Zr5Si3B [P63/mcm]
functional: DFT (r2SCAN)
mean Bader charge (Zr): 1.37 e
mean Bader charge (Si): -1.74 e
mean Bader charge (B): -1.63 e

NaTlNpCl6 [P-31c, trigonal]
functional: r²SCAN+U
nearest neighbours (Np–Cl): 2.62 Å
nearest neighbours (Na–Cl): 2.80 Å
nearest neighbours (Tl–Cl): 3.21 Å

SrAg3As2 [C2/m, monoclinic]
functional: DFT (r2SCAN)
permittivity at 633 nm (ε1): 10
permittivity at 633 nm (ε2): 12

Hf3Cu4 [I4/mmm, tetragonal]
functional: DFT (r2SCAN)
bulk modulus: 140 GPa

Y6BiSb3Se2 [C2/m, monoclinic]
functional: r²SCAN+rVV10
field gradient Vzz (Bi): 5.96 ×10²¹ V/m²
field gradient's asymmetry (Bi): 0.05
quadrupole coupling size (Bi): 60.8 MHz
highest NQR line (Bi): 10.1 MHz
field gradient Vzz (Se): 2.20 ×10²¹ V/m²
field gradient's asymmetry (Se): 0.84

UTiCl6 [C2/m, monoclinic]
functional: r²SCAN+U+rVV10
electron mass within layers: 0.84 m_e
electron density of states mass: 6.8 m_e
effective density of conduction states at 300 K: 4.5e+20 per cm³
distance to the next conduction band of its spin: 0.00 eV
hole mass: 1.7 m_e
hole mass within layers: 1.1 m_e

Cu2InSeS2 [Cc, monoclinic]
functional: DFT (r2SCAN)
elastic constant (C11): 115 GPa
elastic constant (C12): 57.1 GPa
elastic constant (C13): 50.9 GPa
elastic constant (C22): 111 GPa
elastic constant (C23): 54.0 GPa
elastic constant (C33): 116 GPa

LaPt2Ga5 [Immm, orthorhombic]
functional: DFT (r2SCAN)
mean Bader basin volume (La): 22.5 Å³
mean Bader basin volume (Pt): 23.9 Å³
mean Bader basin volume (Ga): 15.7 Å³

AgInAl4Te8 [C2, monoclinic]
functional: r²SCAN+rVV10
hole mass (at 4° from the normal to the bc plane): 0.48 m_e
hole mass (along b): 1.1 m_e
hole mass (at 4° from c): 3.1 m_e

Pt2GaSi [Pmmn, orthorhombic]
functional: DFT (r2SCAN)
mean Bader basin volume (Pt): 20.9 Å³
mean Bader basin volume (Ga): 13.3 Å³
mean Bader basin volume (Si): 10.2 Å³

La2Pt4ZnSb3 [P-4m2, tetragonal]
functional: DFT (r2SCAN)
volume: 21.9 Å³ per atom

Hf2Mo [I4/mmm]
functional: DFT (r2SCAN)
permittivity at 633 nm (ε1): 2.2
permittivity at 633 nm (ε2): 16